With r2SCAN meta-GGA, we obtain for ilmenite-type lithium tantalate a density of 7.00 g/cm³, an energy above competing phases of 52 meV/atom and a cohesive energy of 6.48 eV/atom. In experiments on LiTaO3 (R3c), the density is 7.5 g/cm³ (single crystal).

Calculations on half-Heusler HfRhSb with r2SCAN meta-GGA yield a calculated band gap of 1.25 eV.

Calculations on LaIrB (P213) with DFT (PBE) yield a density of 10.44 g/cm³, an energy above competing phases of 147 meV/atom, a cohesive energy of 6.48 eV/atom and a states at Fermi level of 0.93 per eV per atom.

Calculations on CsRhO2 (P63/mmc) with r2SCAN+rVV10 yield a density of 7.62 g/cm³, an energy above competing phases of 106 meV/atom and a cohesive energy of 4.21 eV/atom.

With r2SCAN meta-GGA, we obtain for NaFe(TeO3)2 (P21/c) a formation energy of -1.37 eV/atom.

Calculations on tetragonal Ag₂BaSiS₄ (#121) with r2SCAN meta-GGA yield a volume of 23.1 Å³/atom.

With an optimally tuned hybrid (PBE-based), we obtain for TiO2 (C2/m) a calculated excess of the least direct gap over the band gap, by the optimally tuned hybrid of 0.28 eV, a tuned share of exact exchange at short range of 21.0 % and a spread of the Wannier function that it's tuned on of 1.09 Å².

With r2SCAN+U, we obtain for Ba2V3O9 (P21) a density of 4.54 g/cm³ and an energy above competing phases of -2 meV/atom.

Calculations on monoclinic ZrI₂ (zirconium diiodide) (#12) with r2SCAN+D3 yield a largest atomic moment of 0.56 μB, a magnetisation of 0.00 T and a lead of parallel spins over the best other order of -70 meV per magnetic atom.

Calculations on cubic FeBe₅ (#216) (double counting: fixed, kelvin: 600) with PBEsol+DMFT at 600 K with a fixed double counting, paramagnetic yield a paramagnet's gap by DMFT of 0.0 eV, a mass enhancement by DMFT of 1.8, an electronic heat capacity coefficient γ by DMFT, per formula unit of 29.0 mJ/(mol K²), a paramagnet's largest lasting local moment along one axis by DMFT of 0.9 μB and a largest instantaneous local moment along one axis by DMFT of 1.79 μB.

Calculations on monoclinic IrTeBr (#12) with r2SCAN+rVV10 yield a calculated band gap of 0.86 eV.

Calculations on hexagonal MnNiAs (#189) with r2SCAN meta-GGA (remark: the magnetic order is undecided) yield a largest atomic moment of 3.80 μB and a size of the spin polarisation at Fermi level of 0.0 %.

With DFT (PBE), we obtain for hexagonal Cs₂SrBi₃ (#194) a formation energy of -0.49 eV/atom.

With r2SCAN meta-GGA, we obtain for monoclinic NaUOsO₆ (#8) a largest atomic moment of 1.18 μB, a magnetisation of 0.00 T and a lead of parallel spins over the best other order of -98 meV per magnetic atom.

With DFT (PBE), we obtain for Cs6RbPdTe2 (P1) a volume of 61.2 Å³/atom.

Calculations on monoclinic TaMoC (#14) with r2SCAN meta-GGA yield a magnetic moment of 0.00 μB/atom.